Calculated properties

Crystal	System	Functional	Remark	Result
(10-10)-oriented β-Si3N4 with HF adsorbed on its bare surface to an areal density of 0.8 nm⁻²	1.32 nm² surface cell	r²SCAN+rVV10	a rebuilt layer, which a real surface needn't reach	initial mean Bader charge of surface N later bonded to 1 added H -2.28 e; average Bader charge on surface N atoms with 1 added H, after surface modification -2.03 e; ⟨d(N–Si)⟩ of the intact back bonds before modification for surface N bonded to 1 of the added H atoms 1.614 Å; average length of the unbroken N–Si back bonds after surface modification, for surface N atoms with 1 added H attached 1.695 Å
initially bare bixbyite In2O3(111), after replacing 6.8 O per nm² by 2 Br each	1.78 nm² cell	r²SCAN+rVV10	a rebuilt layer, which a real surface needn't reach	initial mean Bader charge of surface In later bonded to 1 added Br 1.93 e; average Bader charge on surface In atoms with 1 added Br, after surface modification 1.88 e; ⟨d(In–O)⟩ of the intact back bonds before modification for surface In bonded to 1 of the added Br atoms 2.187 Å; average length of the unbroken In–O back bonds after surface modification, for surface In atoms with 1 added Br attached 2.160 Å
initially bare monoclinic HfO2(-111), after adsorbing 10.7 HCl per nm²	1.31 nm² cell	r²SCAN+rVV10	a rebuilt layer, which a real surface needn't reach	mean Bader charge of lifted surface Hf bonded to 6 Cl from the added atoms, before modification 2.69 e; mean Bader charge on the modified surface, lifted Hf bonded to 6 added Cl 2.47 e
initially bare α-MoO3(010), after adsorbing 7.0 HF per nm²	1.29 nm² cell	r²SCAN+rVV10	a rebuilt layer, which a real surface needn't reach; the slab may be too thin	mean Bader charge of lifted surface Mo bonded to 5 F from the added atoms, before modification 2.80 e; mean Bader charge on the modified surface, lifted Mo bonded to 5 added F 3.03 e; Mo–O bond length before modification, averaged over the intact back bonds of raised surface Mo bonded to 5 added F 1.750 Å; average length of the remaining back bonds to O on the modified surface, for lifted surface Mo binding 5 added F 1.653 Å
bare Ir(111) following bromine adsorption, 11.8 × 10¹⁴ cm⁻² Br added	0.76 nm² surface cell	r²SCAN+rVV10	a rebuilt layer, which a real surface needn't reach	mean Bader charge of lifted surface Ir bonded to 5 Br from the added atoms, before modification -0.07 e; mean Bader charge on the modified surface, lifted Ir bonded to 5 added Br 0.67 e
fluorinated MgO(111), with 13.1 bridging F per nm², after replacing 4.4 O per nm² by 2 F each	0.92 nm² cell	r²SCAN+rVV10	a rebuilt layer, which a real surface needn't reach	initial mean Bader charge of surface Mg later bonded to 1 added F 1.75 e; average Bader charge on surface Mg atoms with 1 added F, after surface modification 1.76 e; bond distance before modification, averaged over the intact back bonds to the F and O neighbors of surface Mg that goes on to bind 1 added F 2.058 Å; mean interatomic distance along the retained back-bonds between surface Mg bound to 1 newly introduced F and its F and O neighbours, following modification 2.062 Å
HF-exposed hydroxylated m-ZrO2(-111) (starting surface 4.5 bridging OH/nm², HF uptake 6.0 per nm²)	1.33 nm² surface cell	r²SCAN+rVV10	a rebuilt layer, which a real surface needn't reach	initial mean Bader charge of surface O later bonded to 1 added H -1.28 e; average Bader charge on surface O atoms with 1 added H, after surface modification -1.26 e; ⟨d(O–Zr)⟩ of the intact back bonds before modification for surface O bonded to 1 of the added H atoms 2.159 Å; average length of the unbroken O–Zr back bonds after surface modification, for surface O atoms with 1 added H attached 2.294 Å
hydroxylated β-Ga2O3(010), with 5.8 terminal OH and 5.8 bridging OH per nm², after replacing 0.7 OH per nm² by Br	1.37 nm² cell	r²SCAN+rVV10	-	initial mean Bader charge of surface Ga later bonded to 1 added Br 2.00 e; average Bader charge on surface Ga atoms with 1 added Br, after surface modification 1.89 e; ⟨d(Ga–O)⟩ of the intact back bonds before modification for surface Ga bonded to 1 of the added Br atoms 1.937 Å; average length of the unbroken Ga–O back bonds after surface modification, for surface Ga atoms with 1 added Br attached 1.937 Å
GaN(0001), with OH on three in four of the top Ga atoms and H2O on the rest, after adsorbing 1.0 HF per nm²	1.05 nm² cell	r²SCAN+rVV10	the polar slab has an unscreened field; the starting surface has a lower form	initial mean Bader charge of surface Ga later bonded to 1 added F 1.74 e; average Bader charge on surface Ga atoms with 1 added F, after surface modification 1.78 e; ⟨d(Ga–N)⟩ of the intact back bonds before modification for surface Ga bonded to 1 of the added F atoms 1.949 Å; average length of the unbroken Ga–N back bonds after surface modification, for surface Ga atoms with 1 added F attached 1.941 Å
HF-dosed SiO2 (101) surface (α-cristobalite, initially 4.9 ≡Si-OH per nm², all single silanols) after adsorption of 3.7 HF per nm²	1.63 nm² surface cell	r²SCAN+rVV10	-	initial mean Bader charge of surface O later bonded to 1 added H -1.45 e; average Bader charge on surface O atoms with 1 added H, after surface modification -1.21 e
HCl-modified wurtzite ZnO(10-10) (3.0 molecules/nm² adsorbed on the clean surface)	1.34 nm² surface cell	r²SCAN+rVV10	-	initial mean Bader charge of surface O later bonded to 1 added H -1.24 e; average Bader charge on surface O atoms with 1 added H, after surface modification -1.26 e; ⟨d(O–Zn)⟩ of the intact back bonds before modification for surface O bonded to 1 of the added H atoms 1.885 Å; average length of the unbroken O–Zn back bonds after surface modification, for surface O atoms with 1 added H attached 2.033 Å
surface of amorphous InGaZnO4, initially clean, with HCl adsorbed at an areal density of 7.7 nm⁻²	1.16 nm² surface cell	r²SCAN+rVV10	a rebuilt layer, which a real surface needn't reach; one patch of a glass that a learned potential made	mean Bader charge of lifted surface O bonded to 1 H from the added atoms, before modification -1.25 e; mean Bader charge on the modified surface, lifted O bonded to 1 added H -1.24 e; O–Zn bond length before modification, averaged over the intact back bonds of raised surface O bonded to 1 added H 1.895 Å; average length of the remaining back bonds to Zn on the modified surface, for lifted surface O binding 1 added H 1.931 Å
bare Cu(111) following bromine adsorption, 13.7 × 10¹⁴ cm⁻² Br added	0.66 nm² surface cell	r²SCAN+rVV10	a rebuilt layer, which a real surface needn't reach	initial mean Bader charge of surface Cu later bonded to 1 added Br -0.01 e; average Bader charge on surface Cu atoms with 1 added Br, after surface modification 0.16 e; avg. Cu-Cu back bond length, surface before modification, intact bonds, surface Cu with 1 added Br 2.513 Å; avg. Cu-Cu back bond length, modified surface, intact bonds, surface Cu with 1 added Br 2.513 Å
initially bare Al(110), after adsorbing 13.3 I per nm²	0.90 nm² cell	r²SCAN+rVV10	a rebuilt layer, which a real surface needn't reach	initial mean Bader charge of surface Al later bonded to 1 added I 0.00 e; average Bader charge on surface Al atoms with 1 added I, after surface modification 0.06 e; avg. Al-Al back bond length, surface before modification, intact bonds, surface Al with 1 added I 2.813 Å; avg. Al-Al back bond length, modified surface, intact bonds, surface Al with 1 added I 2.753 Å
initially bare W(110), after adsorbing 1.2 F per nm²	0.85 nm² cell	r²SCAN+rVV10	-	initial mean Bader charge of surface W later bonded to 1 added F -0.07 e; average Bader charge on surface W atoms with 1 added F, after surface modification 0.23 e; avg. W-W back bond length, surface before modification, intact bonds, surface W with 1 added F 2.718 Å; avg. W-W back bond length, modified surface, intact bonds, surface W with 1 added F 2.740 Å
fluorinated rutile SnO2 (110) facet with 4.7 × 10¹⁴ terminal F/cm² and 4.7 × 10¹⁴ bridging F/cm², after replacement of 2.3 × 10¹⁴ O/cm² by 2 F each	1.29 nm² surface cell	r²SCAN+rVV10	a rebuilt layer, which a real surface needn't reach; sensitive to the slab's thickness	initial mean Bader charge of surface Sn later bonded to 1 added F 2.65 e; average Bader charge on surface Sn atoms with 1 added F, after surface modification 2.68 e; bond distance before modification, averaged over the intact back bonds to the F and O neighbors of surface Sn that goes on to bind 1 added F 2.074 Å; mean interatomic distance along the retained back-bonds between surface Sn bound to 1 newly introduced F and its F and O neighbours, following modification 2.056 Å